Within r2SCAN, the (010) surface of Nb2Se3 (P21/m) (6.9 Å film) is found to have a work function of 5.0 eV. A (100) film of NiSi (about 8 Å thick, with Al for the outermost Si) was studied in LDA, where its work function equals 4.3 eV. The (100) surface of ReW4 (C2/m, #12) (t_film = 12.9 Å) was studied in PBE, where its work function equals 4.4 eV. Experiment gives CrSi2 (C40, P6222) a work function of 3.9 eV. The (0001) surface of C40 chromium disilicide (P6222, #180) (t_film = 10.6 Å) was studied in r2SCAN (remark: doubtful), where its work function equals 4.2 eV. The (100) surface of Al3Ni2Co (Cmmm, #65) (t_film = 4.0 Å) was studied in PBE, where its work function equals 4.9 eV. The (110) surface of β-lithium aluminide (t_film = 6.7 Å) was studied in PBE, where its work function equals 4.1 eV. A 2D form of MoTaS2Se2 (Pm, #6) (number of layers: 1) was studied in PBE+D3(BJ), where its work function equals 5.6 eV. Within r2SCAN, the (010) surface of NiPtSi2 (Pmc21, #26) (t_film = 17.3 Å) is found to have a work function of 4.7 eV. Within PBEsol, the (100) surface of MoWSi4 (C2/m, #12) (t_film = 3.9 Å) is found to have a work function of 4.5 eV. Within HSE06, the (111) surface of CdH2 (Fm-3m, #225) (t_film = 14.6 Å) (remark: doubtful: the cells may differ in a second way, such as a distortion that only some of them made, so their differences needn't come from the stated change) is found to have a work function of 4.0 eV. The (001) surface of NiPdSi2 (P21, #4) (t_film = 13.9 Å) was studied in PBE, where its work function equals 4.7 eV. Within PBE, the (110) surface of CdHf (P4/nmm, #129) (t_film = 4.3 Å) is found to have a work function of 3.7 eV.